| formula | symmetry | system | method | photodiode quantum efficiency (QE) at 266 nm [%] | efficiency-bandwidth product [GHz] |
|---|---|---|---|---|---|
| CsPaO3 | Pm-3m, cubic | wavelength: 266, thickness: 1000, diameter: 30, bias: 2, gap: G0W0, bands: semilocal | a photodiode's simulation (drift-diffusion, with G0W0's gap and AMSET on r²SCAN's bands) | 0.00 | 0.00 |
| Sr4CaO5 | I4/m, tetragonal | wavelength: 266, thickness: 2000, diameter: 50, bias: 3, gap: HSE06, bands: semilocal | a photodiode's simulation (drift-diffusion, with HSE06's gap and AMSET on r²SCAN's bands) | 0.00 | 0.00 |